DFT results

SiO2 (silica) (space group P6222)
functional: revPBE
remark: doubtful: it includes the strain energy of another functional's geometry
energy relative to the P6522 structure: 11.35 meV/atom